Computed values

According to r²SCAN+rVV10, the reaction SiHCl3(g) → SiHCl2* + Cl* (dissociative adsorption; the two halves go to facing atoms of two dimer rows) at whichever two nearby dimer atoms give the lowest path (bare Ge and bare Ge) on clean Ge(001)-(2×1) under +1.5% biaxial strain (2.64 nm² slab cell) (remark: this method missed its lab check on barriers) has a forward reaction barrier from the adsorbed state of 0.06 eV, a transition state energy with respect to the isolated reactants of -0.43 eV, an activation energy for the back reaction of 0.85 eV and an overall activation energy, largest rise from any state to a later one of 0.06 eV.
According to r²SCAN+rVV10//rev-vdW-DF2, solid Ru(C13H19)2 (C13H19 has SMILES C=C(C)[CH-]C1=CCC2CC1C2(C)C) (molecular crystal, space group P21, 2 formula units per primitive cell, hypothetical packing copied from the Fe analogue) (remark: the same calculation in rev-vdW-DF2 missed its lab check on differences between like compounds) has a static-lattice sublimation energy of 140.3 kJ mol⁻¹ and a ΔH_sub(298 K) estimated as ΔE_static − 2RT of 135.3 kJ mol⁻¹.
According to HSE06 on r²SCAN geometries, an O atom (bonded to 3 Ga; to 4 Ga without the defect; 2.87 Å from the defect) at an O vacancy holding one H (charge -1; as H on metal; the missing O was bonded to 3 Ga; nearest metals Ga at 1.3 Å, Ga at 1.6 Å, Ga at 2.6 Å, Ga at 3.5 Å and Ga at 3.5 Å) in amorphous Ga2O3 (remark: such values missed their lab check; a learned potential made the glass; metals trap two of the electrons, and in HSE06 such forms are almost never as stable as charge +1) has an electric quadrupole coupling constant C_Q of the O-17 nucleus of 5.02 MHz.
According to PBEsol ΔSCF on r²SCAN+rVV10 geometries, a Cl atom (in Cl4W; bonded to W) of the adsorbed product of the step WCl5 → WCl4* + Cl* on adsorbate-free Ru(0001) (surface concentration Γ = 0.99 nm⁻²) (remark: its lab check passed, but had no case like this; the product may have lower forms) has a BE(Cl 2p3/2) relative to the Fermi edge with single-line experimental calibration of 198.20 eV.
According to HSE06 hybrid DFT, interstitial H in amorphous In-Ga-Zn oxide (In:Ga:Zn = 3:1:1) (168-atom sample no. 5, Fermi level at the conduction band minimum, against ½H2) (remark: a learned potential made the glass; the activation energy is too high, to judge by measurements) has a combined formation (lowest) and long-range migration energy, E_f + Eb, in the +1 charge state of 0.16 eV.
At the r²SCAN+rVV10 level, a freestanding HfO2 membrane with (111) faces and 5 cation layers, derived from the monoclinic P21/c polymorph (each face losing 1 O per 49 Å² and gaining 2 Cl for every O lost) (remark: the same calculation in HSE06 missed its lab check; the k-mesh can miss a band edge) shows an IE from the bulk valence band edge (two-face mean) of 8.36 eV.
According to r²SCAN+rVV10, the reaction O-Si(OEt)3* → O-Si(OH)(OEt)2* + CH2=CH2 (alkene elimination; following O-H* + Si(OEt)4 → O-Si(OEt)3* + EtOH; the grafted Si is bonded to one O of the surface) on hydroxylated α-cristobalite SiO2(101) with 4.9 single silanols per nm² (1.63 nm² slab cell) (remark: not checked against measurements) has a reaction barrier of 2.09 eV and an energy barrier of the reverse surface reaction, from adsorbed products of 1.40 eV.
At the PBEsol on rescaled r²SCAN geometries level, the Cl-N pair (Cl on Cu's site and interstitial N) in Cu in Fm-3m (108-site supercell, pair distance 2.69 Å, no shared host neighbors, N coordinated to 5 Cu) (remark: not checked against measurements) shows a binding energy (positive for attraction) of 0.001 eV.
At the RPBE ΔSCF on r²SCAN+rVV10 geometries level, a surface Ir atom (bonded to 9 Ir, and to C and Cr of the adsorbate; 0.2 Å above the adsorbate-free surface's top heavy atom) beside reacted Cr(CO)6 (split into C4CrO4 (on Ir) and 2 × CO (on Ir)) on adsorbate-free Ir(111) (surface concentration Γ = 0.98 nm⁻²) (remark: its lab check passed, but had no case like this; other products may be lower) shows a BE(Ir 4f7/2) relative to the Fermi edge with single-line experimental calibration of 60.66 eV and a binding energy offset of the iridium 4f7/2 photoemission peak from the substrate's own peak of -0.15 eV.
At the HSE06 hybrid DFT level, a vacant Ga site paired with a vacant O site (Va_{Ga}–Va_{O}) in InGaZnO4 in P2/m (cation-ordered structure, O site coordinated by 2 Ga + 2 Zn (mean distance 1.99 Å), total magnetic moment 2 μB for q = +1 and 1 μB for q = 0) (remark: one charge is never the lowest (negative U)) shows a (+/0) charge transition level above the VBM of 0.88 eV and a donor ionization energy (+/0) of 2.14 eV.
According to transition-state theory on ωB97M(2)//ωB97M-V, the gas-phase reaction Cu(thd)2 + HF → CuF(thd) + Hthd (thd: 2,2,6,6-tetramethyl-3,5-heptanedionato) (remark: not checked against measurements; the saddle lies below the separated products; the barrier from the reactants' complex may be much higher) has a log10 of the reaction frequency per molecule (s⁻¹) in 100 Pa of co-reactant at 200 °C of 0.9, a log10 of the reaction frequency per molecule (s⁻¹) in 100 Pa of co-reactant at 300 °C of 1.3 and a log10 of the reaction frequency per molecule (s⁻¹) in 100 Pa of co-reactant at 400 °C of 1.5.
According to HSE06 on r²SCAN+rVV10 geometries, a free-standing (001) slab of polar orthorhombic (Pca21) ZrO2 with 6 cation layers (bulk P ∥ c, 2 HCl/face taken up in a 27 Å² cell, P+ and P− faces as cut) (remark: not checked against measurements) has an E(parent bulk) − E(monoclinic P21/c bulk) of 62.7 meV per cation.
According to r2SCAN meta-GGA, C replacing N (C_{N}) in AlN (charge -1, atom: N with 4 Al at 1.87 to 1.92 Å, 3.1 Å from the defect) has a ground-state q_Bader(N) of -2.41 e and a defect-induced change in the Bader charge on nitrogen of -0.01 e.
At the rev-vdW-DF2 level, a single Cu atom on pristine α-Al2O3(0001) (remark: the same calculation in r2SCAN+rVV10 missed its lab check on metal adatoms) shows an energy of adsorption from the free atom (negative for stable adsorption) of -1.067 eV.
According to LAK + Boltzmann transport with a constant mean free path, AlB2-type LuB2 in P6/mmm (r2SCAN structure) (remark: the same calculation in r2SCAN missed its lab check) has a low-field ordinary Hall constant at 295 K for a field applied along the a direction (positive if hole-like) of 0.370 ×10⁻¹⁰ m³/C, an initial slope dρ_H/dB of the ordinary Hall resistivity at 295 K for B ∥ c (negative if electron-like) of -0.842 ×10⁻¹⁰ m³/C and a direction-averaged ordinary low-field Hall coefficient RH at 295 K (negative for electrons) of -0.034 ×10⁻¹⁰ m³/C.
At the optB88-vdW//rev-vdW-DF2 level, SiH adlayer/C49-TiSi2(021) (Si-terminated, a < c < b) (simulation cell of 1.36 nm² in the surface plane) (remark: not checked against measurements) shows an average formation energy per adsorbate at a coverage of 0.7 nm⁻², relative to gas-phase SiH4 and H2 of -0.49 eV, an average formation energy per adsorbate at a coverage of 2.2 nm⁻², relative to gas-phase SiH4 and H2 of -0.50 eV, an average formation energy per adsorbate at a coverage of 3.7 nm⁻², relative to gas-phase SiH4 and H2 of -0.41 eV, an average formation energy per adsorbate at a coverage of 5.9 nm⁻², relative to gas-phase SiH4 and H2 of -0.37 eV, an average formation energy per adsorbate at a coverage of 7.4 nm⁻², relative to gas-phase SiH4 and H2 of -0.34 eV and an average formation energy per adsorbate at a coverage of 9.6 nm⁻², relative to gas-phase SiH4 and H2 of -0.28 eV.
At the DFT (PBEsol) level, wurtzite AlN with Ca on 33.3% of the cation sites and V on 16.7% of the cation sites (stress-free, one quasi-random Al24Ca16V8N48 cell, single domain) (remark: not checked against measurements) shows an elastic modulus C11 of 162 GPa, an elastic modulus C12 of 70 GPa, an elastic modulus C13 of 85 GPa, an elastic modulus C33 of 175 GPa and an elastic modulus C44 of 37 GPa.
According to HSE06 ΔSCF on r²SCAN geometries, Sr replacing Hf (Sr_{Hf}) in HfZrO4 in Pc (polar orthorhombic phase, Hf and Zr in alternate (001) planes, charge -2, atom: Zr with 7 O at 1.99 to 2.36 Å, 3.7 Å from the defect) (remark: such values missed their lab check, which had only other elements) has a Zr 3d core-level binding energy shift from the defect-free crystal of -0.51 eV.
According to r2SCAN meta-GGA, Sn-for-Ni substitution at the (110) twin interface in MnP-type NiSi (replacing the least crowded nickel atom, one solute atom for every 0.68 nm²) (remark: not checked against measurements) has an energy change on moving the solute from a substitutional site in bulk NiSi to the segregation site of -0.80 eV.
At the ωB97M-V//ωB97X-D3(BJ) level, the gas-phase ion-pair formation e⁻ + SiBr2 → SiBr⁺ + Br⁻ + e⁻ (remark: not checked against measurements) shows a thermochemical threshold at 0 K of 7.57 eV.
At the rev-vdW-DF2 level, Zr(NMe2)4 adsorbed on Mo(110), with half a layer of O in threefold hollows (2×1) (molecularly adsorbed at 0.89 per nm²) (remark: not checked against measurements; partly dissociated, with a bond stretched by over 18%) shows an energy of adsorption, negative when adsorption is favorable of -2.85 eV.
At the r²SCAN+rVV10 level, the reaction [C4H9S]* + Ru(tmm)(CO)3 → [C4H9S]Ru(tmm)(CO)2* + CO (Ru(tmm)(CO)3 = tricarbonyl(trimethylenemethane)ruthenium) at a full inhibitor layer of butanethiol (bound by BuSH → C4H9S* + ½ H2; 5.4 per nm²) on clean platinum (111) surface (lateral cell area: 1.67 nm²) (remark: not checked against measurements; from a constrained structure, not a true saddle) shows a TS energy relative to separated reactants of 4.55 eV and a transition-state energy relative to the adsorbed state of 4.98 eV.
According to ωB97M-V//ωB97X-D3(BJ), the reaction Rh(PF3)4(g) + e⁻ → Rh(PF3)3⁻(g) + PF3(g) (remark: not checked against measurements) has a thermochemical threshold at 0 K of -1.93 eV.
At the harmonic transition-state theory on rev-vdW-DF2 level, the reaction cyclo[CCCH2CH2CHCHCH2CH]* + O* → cyclo[CCCH2CH2CCHCH2CH]* + OH* on Rh(211) (remark: this method missed its lab check on barriers) shows a log10 of the forward reaction rate per site in s⁻¹ at unit coverages and 200 °C of -3.1, a log10 of the forward reaction rate per site in s⁻¹ at unit coverages and 300 °C of -0.2, a log10 of the forward reaction rate per site in s⁻¹ at unit coverages and 400 °C of 1.8 and a log10 of the reverse reaction rate per site in s⁻¹ at unit coverages and 300 °C of 0.8.
According to PW6B95-D3(BJ)//ωB97X-D3(BJ), the gas-phase ligand exchange Pt(MeCp)(CH3)3 + SiH2Cl2 → Pt(MeCp)(CH3)2Cl + SiH2ClCH3 (remark: not checked against measurements; part of the path wasn't followed, so the barrier may be higher) has an enthalpy of activation at 298 K (singlet pathway, from separated reactants) of 147.3 kJ mol⁻¹.
At the HSE06 on r²SCAN+rVV10 geometries level, H⁺ bound to O at the 180° (010) domain wall in orthorhombic Pca2_1 ZrO2 (tetragonal motif maintained across the boundary, polar layers not offset, defect with charge +1 at (0.25, 0.25, 0.25) in the paraelectric parent cell, O site in 4-fold coordination, 54 Å² of boundary per defect, boundary motion via O ions shifting inside their own cation tetrahedra) (remark: not checked against measurements; the proton changes its anion as the wall passes; a lower form on the path isn't counted; a well on the path isn't counted; uncorrected for its images' field, which can attract the wall; the defect changes its form as the wall passes) shows an Ea for the wall step through the defect, easier direction of 0.686 eV and an Ea for the wall step through the defect, harder direction of 0.687 eV.
At the PBEsol ΔSCF on r²SCAN geometries level, an O atom (bonded to 3 Hf at 2.04 to 2.11 Å; 2.5 Å from the defect's centre; 4.0 Å into the monoclinic HfO2(010) from the electrode's outer plane) at F on O's site (1.6 Å into the monoclinic HfO2(010) from the electrode's outer plane) in a stack of MIM structure with a monoclinic HfO2(010) dielectric, TiN(001) electrodes and 7.5 × 10¹⁴ cm⁻² of excess O (remark: atoms' shifts narrowly missed their lab check; one small model of the interface) shows a defect-induced shift in the O 1s binding energy of the same atom of 0.19 eV, an O 1s chemical shift due to initial-state effects, relative to the same atom in the defect-free system of 0.16 eV and a final-state relaxation contribution to the O 1s BE shift vs. the same atom with no defect of 0.03 eV.
According to ωB97M-V/SMD//B3LYP-D4 with no outer waters, [Cd(H2O2)(OH)2(H2O)2]⁰(aq) (distorted square pyramidal, singlet, ligand bound by 1 OH, protonated at O and coordinated O; ligand, in any protonation state: peroxide) has a net atomic charge of cadmium from intrinsic atomic orbitals of 1.54 e, an IAO charge on the H2O2 ligand of -0.13 e, a mean q_IAO per OH ligand of -0.75 e, a ⟨q_IAO⟩ of the H₂O ligands of 0.04 e and a most positive H atomic charge (IAO) of 0.428 e.
According to LAK on r²SCAN geometries, an O atom (bonded to 1 In and 2 Ga at 1.84 to 2.11 Å) in amorphous In-Ga oxide (In:Ga = 1:1) (defect-free, quenched sample 4) (remark: such values missed their lab check; a learned potential made the glass) has an electric quadrupole coupling constant C_Q of the O-17 nucleus of 6.37 MHz.
According to r2SCAN meta-GGA, an O atom (neighbours Ga at 1.82 Å (which has 4 O), Ga at 1.84 Å (5 O), Ga at 1.90 Å (4 O); 2.58 Å from the defect) at interstitial H (charge -1; as H on metal; nearest metals Ga at 1.6 Å, Ga at 2.5 Å, Ga at 2.8 Å, Ga at 3.0 Å and Ga at 3.3 Å) in a-Ga-Zn-O (cation ratio Ga:Zn = 5:1) (remark: such values missed their lab check; a learned potential made the glass; usually not the lowest form at this charge) has an electric quadrupole coupling constant C_Q of the O-17 nucleus of 5.53 MHz and a η (EFG) of 0.34.
According to PBEsol (partly with r²SCAN force constants) + T-matrix and Boltzmann transport, substitutional Cr (Cr_{Si}) in Si (neutral defect with 2 unpaired electrons, concentration 1 × 10²⁰ cm⁻³, T = 300 K, RTA) (remark: the same calculation in r2SCAN missed its lab check; leaves out scattering by the defect's spin or reorientation; from a small supercell, whose images affect the defect strongly) has a frequency below which phonons contribute 50% of κL of 1.4 THz and a MFP at the 50% point of the phonon thermal conductivity accumulation function of 1500 nm.
According to r²SCAN+rVV10, interstitial C in In4AsP3 in P-43m (an ordered alloy) has a distance between C and its nearest neighbor P in the +2 charge state of 1.59 Å, a distance between C and its nearest neighbor P in the +1 charge state of 1.65 Å and a distance between C and its nearest neighbor P in the 0 charge state of 1.69 Å.